First-principles data

r2SCAN+rVV10 predicts that BaMgMnTe3 (barium magnesium manganese telluride) (Cmcm) has a volume per atom of 31 Å³ per atom.